Fe3RuZn12 [Amm2] by PET-OMat-S (machine-learned potential) (remark: not the ground state) => cell volume per atom 13.6 Å^3/atom
Cs2TlSb [Imm2] by PET-OMAD-S+D3(BJ) (machine-learned potential) (remark: doubtful: it relaxed to a cell whose proportions differ from the given one's by over 8%) => cell volume per atom 39.1 Å^3/atom
AlB3N2P2 [Cm] by rev-vdW-DF2 => cell volume per atom 12.3 Å^3/atom
Sr3Mg4La [P4/mmm] by r²SCAN => cell volume per atom 35.4 Å^3/atom
TaNb3Sn2O12 [P1] by r²SCAN => cell volume per atom 13.0 Å^3/atom
Co3PdNi [Cmcm] by r²SCAN => cell volume per atom 11.7 Å^3/atom
ordered Hf2CSi0.5Ge0.5 [P-6m2] by r2SCAN+D3(BJ) => cell volume per atom 15.5 Å^3/atom
ordered Al0.5In0.375Ga0.125N [Cm] by GGA-PBEsol (remark: doubtful: it relaxed to a cell whose proportions differ from the given one's by over 8%) => cell volume per atom 12.4 Å^3/atom
SrCa2PSb [P4mm] by r²SCAN => cell volume per atom 35.1 Å^3/atom
Ba5SrTiO8 [Immm] by HSE => cell volume per atom 19.4 Å^3/atom
Ba2SrZn [P4mm] by MACE-MPA-0 (machine-learned potential) => cell volume per atom 45.8 Å^3/atom
BaGeAsP [I2_12_12_1] by MACE-MPA-0 (machine-learned potential) => cell volume per atom 27.9 Å^3/atom
Pt2CoNi4Al7 [Pm] by r²SCAN => cell volume per atom 12.5 Å^3/atom
MgAgO2 [Cmmm] by r²SCAN => cell volume per atom 11.8 Å^3/atom
RhPdZnAl [P4mm] by r²SCAN => cell volume per atom 13.6 Å^3/atom
Fe4CoGa [P4/mmm] by GGA-PBEsol => cell volume per atom 11.3 Å^3/atom
KY2MnO5 [Immm] by HSE => cell volume per atom 13.4 Å^3/atom
TaRh [Pmma] by GGA-PBEsol => cell volume per atom 15.5 Å^3/atom
BaCaZn [I4mm] by r2SCAN+SOC => cell volume per atom 36.3 Å^3/atom
Fe7Co [P-6m2] by r²SCAN => cell volume per atom 9.9 Å^3/atom
1T-VSe2 by rVV10 => cell volume per atom 20.8 Å^3/atom
Fe2Co3Ni2 [C2/m] by r²SCAN => cell volume per atom 11.0 Å^3/atom
RbSnCl3 [P21/m] by r²SCAN => cell volume per atom 33.3 Å^3/atom
Nb2Al3 [C2/m] by PET-OMat-S (machine-learned potential) => cell volume per atom 16.8 Å^3/atom